PET-MAD-S 1.6 (machine-learned potential) run on trigonal InAl2Ga3N3P3 (P31m), +3% equibiaxial strain in (11-20) finished: volume = 16.5 Å³/atom
GGA-PBE run on PbCaRu2O6 (I-42m) finished: volume = 12.2 Å³/atom
GGA-PBEsol run on monoclinic TiZrHf2O8 (C2/m) finished: volume = 10.3 Å³/atom
GGA-PBEsol run on rhombohedral Al2ScGaO6 (R3), -1.5% equibiaxial strain in (0001) finished: volume = 9.4 Å³/atom